Computed values

Co5Mn (space group P-3m1, No. 164) / r2SCAN meta-GGA / density: 8.53 g/cc / energy above the convex hull of competing phases: 5 meV/atom / atomisation energy per atom: 4.55 eV per atom / Fermi-level density of states: 0.88 per eV per atom
HfO8SnZr2 (space group P2, No. 3) / r2SCAN meta-GGA / shear modulus G: 71 GPa / E: 187 GPa
Ba2Si (space group Pnma), (001) surface / RPBE / Ead of N using RPBE: -0.63 eV
Sb3Te4 (space group R-3m, No. 166), (0001) slab / r²SCAN+D4 / surface energy γ: 0.15 J m⁻²
Mg3MnTe4 (space group Pmn2_1, No. 31) / r²SCAN+rVV10 / average volume per atom: 32.9 Å³ per atom
UH3CPO5 (space group P-1, No. 2) / r²SCAN+rVV10 / density: 4.13 g/cc / energy above the convex hull of competing phases: 110 meV/atom / atomisation energy per atom: 5.42 eV per atom
Ba3Hf2O7 (space group I4/mmm) / r2SCAN meta-GGA / proportion of the equilibrium crystal habit covered by {001} faces: 46.9 %
GeIr2Sm2 (space group Immm, No. 71) / r2SCAN meta-GGA / K0: 129 GPa
LiSr2NiN2 (space group P42/mnm) / r2SCAN meta-GGA / E_form: -0.63 eV per atom
AlPO4 (space group I-4) / r2SCAN meta-GGA / K0: 21 GPa [expt.: AlPO4 (phase not stated): bulk modulus 36 GPa]
Al4Fe5 (space group I4/mmm, No. 139), (411) slab / r2SCAN meta-GGA / surface energy γ: 1.85 J m⁻²
GaHo5S4 (space group I4/m, No. 87) / r2SCAN meta-GGA / E_form: -2.00 eV per atom
O8SnZr3 (space group P-1, No. 2) / r2SCAN meta-GGA / density: 6.08 g/cc / energy above the convex hull of competing phases: 41 meV/atom / atomisation energy per atom: 6.82 eV per atom
CuO6Ru2 (space group P321, No. 150), (10-10) slab / BEEF-vdW, on RPBE's structures / ΔE_ads of H* (DFT, BEEF-vdW): -0.94 eV / ΔE_ads of S* (DFT, BEEF-vdW): -0.07 eV / difference in adsorption energies ΔE_ads(H) − ΔE_ads(S) at the BEEF-vdW level: -0.87 eV
FeIr4 (space group I4/m, No. 87) / r2SCAN meta-GGA / average volume per atom: 13.8 Å³ per atom
Ga2Hg5Se8 (space group I-4m2, No. 119) / r²SCAN+rVV10 / E_form: -0.39 eV per atom